Computed values

anatase-type SnO2 (I41/amd) by r²SCAN => ab-plane hole mass 3.1 m0, effective mass of holes in the c direction 9.8 m0
KCa$_2$AcSe$_4$ (#10) by r²SCAN+rVV10 => effective mass of holes in the [101] direction 0.49 m0, b-axis hole effective mass 1.4 m0, effective mass of holes in the [10$\bar{1}$] direction 1.7 m0
CdZnGeSe$_4$ (#82) by r²SCAN+rVV10 => ab-plane hole mass 0.60 m0, effective mass of holes in the c direction 0.95 m0
BeSn$_2$F$_6$ (#15) by r²SCAN+rVV10 => hole mass 14° off the ab-plane normal 1.8 m0, b-axis hole effective mass 7.6 m0, hole mass 14° off the a-axis 17 m0
Bi$_2$CdZrO$_6$ (#146) by r²SCAN => ab-plane hole mass 2.0 m0, effective mass of holes in the c direction 16 m0
Ba$_4$SnAs$_4$ (#137) by r²SCAN+rVV10 => ab-plane hole mass 0.70 m0, effective mass of holes in the c direction 4.7 m0
Mg$_3$As$_2$ (#137) by r²SCAN => ab-plane hole mass 0.91 m0, effective mass of holes in the c direction 1.2 m0
K$_2$Ho$_2$PaS$_6$ (#12) by r²SCAN+rVV10 => hole mass 4° off the a-axis 28 m0, b-axis hole effective mass 50 m0
Er$_2$SiAt$_2$ (#164) by r²SCAN+rVV10 => ab-plane hole mass 0.48 m0, effective mass of holes in the c direction 4.7 m0
C$_{15}$H$_9$NO$_3$ (#2) by r²SCAN+rVV10 => b-axis hole effective mass 1.8 m0, hole mass 4° off the a-axis 2.1 m0
Dy2MoO6 (C2/c) by r²SCAN => effective mass of holes in the c direction 0.78 m0
ordered GaAl$_2$O$_5$ (#58) by r²SCAN => hole effective mass along [100] 4.2 m0, b-axis hole effective mass 6.4 m0, effective mass of holes in the c direction 11 m0
CuMn5(PO4)4 (P21) by r²SCAN+U => hole effective mass along [100] 2.9 m0, b-axis hole effective mass 4.3 m0, m$_h$* (⊥ ab plane) 39 m0
Tl2Mo7O22 (C2/c) by r²SCAN => hole mass 10° off the ab-plane normal 3.9 m0, hole mass 10° off the a-axis 6.5 m0, b-axis hole effective mass 6.8 m0
orthorhombic ZrGeSe₃S (Cmc2₁) by r²SCAN+rVV10 => effective mass of holes in the c direction 0.31 m0, b-axis hole effective mass 0.95 m0, hole effective mass along [100] 1.1 m0
Li$_3$TeSe$_3$Cl (#160) by r²SCAN+rVV10 => ab-plane hole mass 0.96 m0, effective mass of holes in the c direction 2.3 m0
Co$_4$B$_2$S$_6$O$_{25}$ (#2) by r²SCAN+U => effective mass of holes at 3° to the b-axis 6.7 m0
Ag2AsHSe4 (P1) by r²SCAN => hole eff. mass (12° from [111]) 0.78 m0, hole eff. mass (11° from [10$\bar{1}$]) 1.3 m0, hole eff. mass (12° from [1$\bar{1}$1]) 3.1 m0
FrPaB$_2$O$_6$ (#31) by r²SCAN => b-axis hole effective mass 0.55 m0, effective mass of holes in the c direction 3.5 m0, hole effective mass along [100] 7.2 m0
KNdPdO$_3$ (#12) by r²SCAN => b-axis hole effective mass 1.1 m0, effective mass of holes in the c direction 18 m0
monoclinic TmHo₂Tl₃Se₆ (C2/m) by r²SCAN+rVV10 => m$_h$* (⊥ ab plane) 0.16 m0, b-axis hole effective mass 0.46 m0, hole effective mass along [100] 0.47 m0
AgBiGe2Se6 (C2/c) by r²SCAN+rVV10 => hole mass 5° off the a-axis 0.35 m0, b-axis hole effective mass 0.88 m0, hole mass 5° off the ab-plane normal 0.99 m0
Tl$_3$Mn$_2$PdCl$_9$ (#164) by r²SCAN+U+rVV10 => ab-plane hole mass 5.4 m0
K$_4$La$_3$NpS$_8$ (#166) by r²SCAN+rVV10 => ab-plane hole mass 2.7 m0
Cr$_2$RhWO$_8$ (#65) by r²SCAN+U => hole effective mass along [100] 1.5 m0, effective mass of holes in the c direction 2.3 m0, b-axis hole effective mass 6.2 m0
LaZn$_3$As$_3$ (#62) by r²SCAN => effective mass of holes in the c direction 0.36 m0, b-axis hole effective mass 0.68 m0, hole effective mass along [100] 0.99 m0
K6O2S (C2/m) by r²SCAN+rVV10 => b-axis hole effective mass 3.5 m0, hole mass 2° off the a-axis 34 m0
GaRhO$_3$ (#36) by r²SCAN+rVV10 => effective mass of holes in the c direction 1.2 m0, hole effective mass along [100] 2.7 m0, b-axis hole effective mass 18 m0
C$_{14}$H$_{13}$F$_2$N$_3$O$_2$S (#2) by r²SCAN+rVV10 => hole mass 20° off the a-axis 24 m0
NdNpO$_2$I$_2$ (#99) by r²SCAN+rVV10 => ab-plane hole mass 16 m0
FrTlO (#12) by r²SCAN+rVV10 => hole mass 8° off the a-axis 0.83 m0, b-axis hole effective mass 1.0 m0, hole mass 8° off the ab-plane normal 8.3 m0
C$_{21}$H$_{13}$BF$_2$N$_2$S (#2) by r²SCAN+rVV10 => effective mass of holes at 3° to the c-axis 4.1 m0, hole eff. mass (21° from [1$\bar{1}$0]) 49 m0